Sn$_2$Ge$_5$C [Cmm2, orthorhombic], ε$_{biax}$ = +1.6% in the (100) plane by r²SCAN -> min. optical phonon freq. at Γ (imag. as negative) 69.09 cm-1
Na2ZrO3 [C2/c], on the lattice of Na2TiO3 by r2SCAN+D3(BJ) -> min. optical phonon freq. at Γ (imag. as negative) 134.8 cm-1, mean clamped-ion dielectric constant 2.991, direction-averaged n(0) 1.729; vs experiment: unstrained Na2ZrO3 (C2/c): refractive index 1.72 (at 589 nm, least principal value)
Y$_2$CN$_2$O$_2$ [P$\bar{3}$m1, trigonal], in the Lu$_2$CN$_2$O$_2$ lattice by GGA-PBEsol -> min. optical phonon freq. at Γ (imag. as negative) 117.6 cm-1, mean clamped-ion dielectric constant 4.195, direction-averaged n(0) 2.048, optical birefringence (extraordinary minus ordinary) 0.312
Sc4Te3SeS3 [C2] by GGA-PBEsol -> min. optical phonon freq. at Γ (imag. as negative) -32.65 cm-1
W$_2$TaTi$_2$N$_5$ [P3m1, trigonal] by GGA-PBEsol -> min. optical phonon freq. at Γ (imag. as negative) 78.63 cm-1, ρ$_{ph}$(300 K) in the ab plane 37.24 μΩ-cm, phonon-limited resistivity along the c axis at 300 K 173.1 μΩ-cm, electron-phonon coupling constant λ 0.384, electron MFP at 300 K 4.461 nm
ZnCu$_2$SiS$_2$Te$_2$ [C2, monoclinic] by HSE -> min. optical phonon freq. at Γ (imag. as negative) 66.40 cm-1
Mo$_3$AlV$_4$ [Fmmm, orthorhombic] by r²SCAN -> min. optical phonon freq. at Γ (imag. as negative) 136.6 cm-1
kesterite Ag2ZnGeS4 [I-4], on the lattice of Ag2ZnSiS4 by r²SCAN -> min. optical phonon freq. at Γ (imag. as negative) 21.27 cm-1, mean clamped-ion dielectric constant 6.517, direction-averaged n(0) 2.553
HfSe$_3$ [P2$_1$/m, monoclinic], +0.75% strain applied along the [010] axis by r2SCAN+D3(BJ) -> min. optical phonon freq. at Γ (imag. as negative) 48.89 cm-1
CdHg2Zn3S6 [P3m1] by r²SCAN -> min. optical phonon freq. at Γ (imag. as negative) 16.98 cm-1, phonon thermal conductivity perpendicular to the c-axis at 300 K 1.682 W m-1 K-1
Ga2AlBAs4 [P3m1] by GGA-PBEsol -> min. optical phonon freq. at Γ (imag. as negative) 49.58 cm-1
AlGa$_3$AsSb$_3$ [P3m1, trigonal], under uniaxial strain of -3% in the [11$\bar{2}$0] direction, other dimensions fixed by r²SCAN -> min. optical phonon freq. at Γ (imag. as negative) 38.91 cm-1